{"formula": "AlClI2* dissociating to AlI2* + Cl* on Al/Cu-terminated η2-CuAl(001) (b < c < a)", "xc": "optB88-vdW//rev-vdW-DF2", "remark": "this method puts whole depositions too far uphill", "ΔrE for separately adsorbed species [eV]": 0.07}
{"formula": "the reaction cyclo[CCHCHCHCH]* → CHCHCHCHC* on Si-terminated Mo5Si3(110)", "xc": "RPBE//rev-vdW-DF2", "remark": "not checked against measurements", "ΔrE for separately adsorbed species [eV]": 0.14}